crystal	case	functional	remark	result
isolated Ir adatom at a close-packed step edge of Au(100)	-	r²SCAN+rVV10	the adatom is metastable, as it's lower once it enters or rearranges the surface; functionals disagree on its spin	energy change for attachment to the step from the lower terrace, relative to the terrace site -0.249 eV
the aqueous equilibrium [Cd(C5H7O2)(H2O)4]⁺ ⇌ [Cd(C5H7O2)(OH)(H2O)3] + H⁺	ligand, in any protonation state: acetylacetonate	ωB97M-V/SMD//B3LYP-D4 with 12 explicit outer waters	this method missed its lab check; the method's mean absolute error on like measurements is 1.6 log units	acid dissociation exponent at 25 °C 10.3; standard free energy of reaction (ΔG°_r, 25 °C) 58.9 kJ mol⁻¹
cubic Sc₂O₃	Se_{O} center	DD-RSH-CAM	this charge state isn't settled	r_min(Se–O), charge state q = +6 1.68 Å; magnitude of the Se displacement from its lattice site for defect charge +6 2.17 Å; r_min(Se–O), charge state q = +4 1.74 Å; magnitude of the Se displacement from its lattice site for defect charge +4 1.80 Å; r_min(Se–O), charge state q = +2 1.81 Å; magnitude of the Se displacement from its lattice site for defect charge +2 0.80 Å
the transition state of the gas-phase ligand exchange Rh(EtCp)(CO)2 + AlH3 → RhH(CO)2 + AlH2(EtCp)	singlet path, step 1 of 2	ωB97X-D3(BJ)	-	modulus of the imaginary frequency ω‡ 204 cm^-1; bond length d_Rh–Al of the additional bond between the two reacting species 2.90 Å; Rh-Al Mayer bond order (extra bond between the reactants) 0.19; total Hirshfeld charge of the reactant 1 fragment 0.27 e
SiO₂ on strain-relaxed Si₀.₅Ge₀.₅(001)	Ge atom (bonded to 2 Si at 2.45 to 2.46 Å and 1 Ge at 2.53 Å; 0.0 Å from the defect's centre; 0.7 Å into the Si0.5Ge0.5 from the interface) at a Ge dangling bond (backed by two Si and one Ge) (charge -1; 0.7 Å into the Si0.5Ge0.5 from the interface) in a stack	r²SCAN ΔSCF on HSE06 geometries	atoms' shifts narrowly missed their lab check; one small model of the interface; the alloy is an ordered stand-in	ΔBE(Ge 2p) vs. the interior average of defect-free Si₀.₅Ge₀.₅ -1.18 eV
NH2NH adsorbed on Rh(211) precovered with 5.6 Cl per nm²	1.07 nm² cell	rev-vdW-DF2	this method missed its lab check on clean surfaces	formation energy referenced to gas-phase NH₃ and H₂ 0.65 eV; ΔΔE_ads vs. clean surface (positive = weaker binding) 0.34 eV
a-InZnO (In:Zn = 1:1)	In atom (bonded to 6 O; 3.98 Å from the defect) at an O vacancy (charge +2; the missing O was bonded to 4 In; nearest metals In at 2.2 Å, In at 2.3 Å, In at 2.4 Å, In at 2.8 Å and Zn at 3.2 Å)	HSE06 on r²SCAN geometries	such values missed their lab check, which had only other elements; a learned potential made the glass	¹¹⁵In quadrupolar coupling constant C_Q -101 MHz
amorphous Si₂₈B₂₄N₅₄C₈H₁₀ cell representing SiBCN with 8 at.% H	reaction Si-N + HBr → Si-Br + H-N of one molecule with one Si-N bond, at the bond with the lowest transition state found	PBE0-D3(BJ) on r²SCAN+rVV10 geometries	barely checked against measurements; the glass is a bond-switching model; this glass's gap and easiest reactions may be those of defects; probably about 0.2 eV too low, to judge by coupled cluster on molecules; the molecule may have easier ways to react; the attacked bond doesn't fully break	activation energy E_a from the lowest-energy pre-reaction state at the bond 0.15 eV
W on Si's site near the interface of SiO2 on Si(001) (model 3)	1.4 Å into the amorphous SiO2 from interface 2, at a site bonded to 4 O	HSE	one site in one model	total spin moment in charge state +1 1 Bohr magnetons; d(W–O), shortest bond of the W atom, q = +1 1.809 Å; intrinsic atomic orbital charge, W atom, q = +1 1.86 e; Hirshfeld spin population of the most spin-polarized atom, W, charge state +1 0.74 Bohr magnetons
the aqueous equilibrium [VO(H2O)5]²⁺ + H3SiO4⁻ ⇌ [VO(H3SiO4)(H2O)4]⁺ + H2O	ligand, in any protonation state: silicate	r²SCAN-D4/SMD//B3LYP-D4 with 12 explicit outer waters	the same calculation in ωB97M-V/SMD missed its lab check; the method's mean absolute error on like measurements is 2.9 log units; a structure keeps a stray imaginary mode	log K for binding at 25 °C 8.3
α-cristobalite SiO2(101) with 4.9 single silanols per nm²	reaction Sn-O-H* + SiH3(NiPr2) → Sn-O-SiH3* + HNiPr2 (next cycle's ligand exchange; following O-H* + SnCl4 → O-SnCl3* + HCl and then O-SnCl3* + H2O → O-SnCl2(OH)* + HCl and then O-SnCl2(OH)* + H2O → O-SnCl(OH)2* + HCl and then O-SnCl(OH)2* + H2O → O-Sn(OH)3* + HCl; the grafted Sn is bonded to one O and one OH of the surface), 1.63 nm² cell	HSE06-D3(BJ)//r²SCAN+rVV10 with a ωB97M-V cluster correction	r2SCAN+rVV10 missed its lab check on barriers; a barrierless path may exist; the starting surface has a lower form	forward barrier, largest rise from a minimum to a saddle point 0.20 eV; transition-state energy relative to the separated reactants -0.60 eV
hydroxylated monoclinic HfO2(-111), with 2.3 terminal OH and 2.3 bridging OH per nm²	band of the Hf-O stretch of O bonded to Hf and Si (mixed with the bend of SiH bonded to Hf and two O; the lower in wavenumber of 2 such; one mode per cell) at the reacting site after the step O-H* + SiH3(NSi2H6) → O-SiH3* + disilazane, 1.3 nm² cell	GGA-PBEsol	such values missed their lab check in r2SCAN+rVV10; the product may have lower forms; less sure, as it couples to atoms that were held	wave number (harmonic) 433 cm^-1